Calculated properties

[N12-SX] titanium monosilicide in Cmcm, no. 63: theoretical band gap = 0.00 eV [measured: TiSi (Pnma): band gap 0 eV (metallic, no gap)]
[DD-r2SCANH] copper indium sulfide in C2/m, no. 12: theoretical band gap = 2.34 eV [measured: CuInS2 (I-42d): band gap 1.53 eV (bulk)]
[HISS+SOC] TaAsO₅ in P4/nmm, no. 129: theoretical band gap = 6.36 eV
[PBE0+SOC] CaB₂HfO₆ in R3̄c, no. 167, -1.2% isotropic strain within the (0001) plane: theoretical band gap = 7.74 eV
[PBEsol] wurtzite magnesium telluride, [112̄0], [11̄00] shear strain component = +1.5%: theoretical band gap = 2.38 eV [measured: unstrained MgTe (β, wurtzite, P63mc): band gap 3.49 eV (direct)]
[RS-DDH] WMoNaCs₃O₈ in P3m1, no. 156: theoretical band gap = 7.91 eV
[MS0] SnZr₂ in I4/mcm, no. 140: theoretical band gap = 0.00 eV
[LDA] InAlCd₄Sr₂Si₂ in C2, no. 5, at 0.5 GPa: theoretical band gap = 0.00 eV
[r2SCAN] TaTi₃Se₆Te₂ in P2/m, no. 10, in the Hf₃TaSe₆Te₂ lattice: theoretical band gap = 0.00 eV
[TPSSh] AlInSb₂ in P4̄m2, no. 115, +1% isotropic strain within the (001) plane: theoretical band gap = 1.12 eV
[HSE06] Al2NP in Cm: theoretical band gap = 0.97 eV
[HISS] CdZn₂Se₃ in I2₁2₁2₁, no. 24: theoretical band gap = 1.65 eV
[PBE0] wurtzite ZnSe in P63mc: theoretical band gap = 3.10 eV [measured: band gap 2.8 eV (wurtzite, 300 K, direct)]
[HSE06+D3] SbSeCl in P3m1, no. 156: theoretical band gap = 1.55 eV
[AM05] CsLiSnBr4Cl2 in C2: theoretical band gap = 2.18 eV
[LDA] zinc titanium nitride in I4̄2d, no. 122, +3% isotropic strain within the (001) plane: theoretical band gap = 1.74 eV
[HISS+SOC] In₂Cd₂Ag₂TeSe₅ in P1, no. 1, in the Ag₂Zn₂In₂TeSe₅ lattice (remark: doubtful: this method may have relaxed the cell to another structure than the given one): theoretical band gap = 1.21 eV
[DD-r2SCANH+SOC] PtS₆F₂ in C2/m, no. 12: theoretical band gap = 3.00 eV
[LDA (VWN)] LiRbCl₂ in P4/nmm, no. 129: theoretical band gap = 4.53 eV
[MS2] SnTiScN in P6₃mc, no. 186: theoretical band gap = 0.00 eV
[HSE06] Sn₄Cr in Im3̄m, no. 229: theoretical band gap = 0.00 eV
[HSE06] B₂CS in I4̄2d, no. 122: theoretical band gap = 2.24 eV
[HSE06] CsCl2 in C2/m: theoretical band gap = 4.09 eV
[PBEsol+DMFT] MoO₂I₂ in C2/c, no. 15, at 4 GPa: theoretical band gap = 0.00 eV
[optB86b-vdW] InGeS3 in C2/m: theoretical band gap = 0.57 eV
[HSE06] La₂S₂Se in Immm, no. 71: theoretical band gap = 3.04 eV
[rev-vdW-DF2] KTaO3 in Pm-3m, +1.2% shear strain between [001] and [110]: theoretical band gap = 2.10 eV [measured: unstrained KTaO3 (perovskite, cubic, Pm-3m): band gap 3.65 eV (77 K, second of two analyses, Faraday effect)]
[HSE06] LaBaTe₂ in R3̄m, no. 166, +1% isotropic strain within the (0001) plane: theoretical band gap = 0.00 eV
[PBEsol] Zn6S3Se2Te in P3m1, -0.75% biaxial strain in the (0001) plane: theoretical band gap = 0.21 eV
[GW (G₀W₀@r2SCAN)] Li₂SrSiSSe₃ in Cm, no. 8: theoretical band gap = 3.74 eV
[r2SCAN] BiSnIn₅Sb₂Te in P1, no. 1: theoretical band gap = 0.00 eV
[HSE06] copper aluminum telluride in I4̄2d, no. 122, +1.5% isotropic strain within the (100) plane: theoretical band gap = 2.14 eV [measured: unstrained CuAlTe2 (I-42d): band gap 2.06 eV]